First-principles data

Calculations on Ca5Cu4S7 in P63/mmc with r2SCAN yield a formation energy of -1.60 eV/atom.
Calculations on cubic Mo3Mn3C (molybdenum manganese carbide) in No. 227 with PBEsol yield a formation energy of -0.12 eV/atom.
Calculations on hexagonal SrMnGeO5 in No. 194 with r2SCAN+U yield a formation energy of -2.21 eV/atom.
Calculations on tetragonal MgNi5As4 (magnesium nickel arsenide) in No. 76 with r2SCAN+rVV10 yield a formation energy of -0.26 eV/atom.
Calculations on TaNb4Fe4Ge4 in I4/m with r2SCAN yield a formation energy of -0.36 eV/atom.
Calculations on Co2Sn2Ge in P-3m1 with r2SCAN yield a formation energy of 0.02 eV/atom.
Calculations on orthorhombic Ca2NiCoN2 (calcium nickel cobalt nitride) in No. 47 with r2SCAN yield a formation energy of -0.74 eV/atom.
Calculations on monoclinic Ni4Pd4H (nickel palladium hydride) in No. 12 with r2SCAN yield a formation energy of 0.03 eV/atom.
Calculations on hexagonal Ga2HfO5 (gallium hafnium oxide) in No. 194 with r2SCAN yield a formation energy of -2.44 eV/atom.
With r2SCANh, we obtain for monoclinic Cu4MgO5 (copper magnesium oxide) in No. 15 a formation energy of -1.18 eV/atom.
Calculations on Fe3IrCd in P4/nmm with r2SCAN yield a formation energy of -0.04 eV/atom.
With r2SCAN+U, we obtain for tetragonal VOF in No. 92 a formation energy of -2.84 eV/atom.
With r2SCAN, we obtain for orthorhombic Au3IrOF4 in No. 65 a formation energy of -0.78 eV/atom.
Calculations on ZnScO2 in P-6m2 with r2SCAN yield a formation energy of -2.58 eV/atom.
Calculations on In4As2S3 in P63/mmc with r2SCAN+rVV10 yield a formation energy of -0.48 eV/atom.
Calculations on trigonal HfTaMoSe6 (hafnium tantalum molybdenum selenide) in No. 149 with r2SCAN+rVV10 yield a formation energy of -1.06 eV/atom.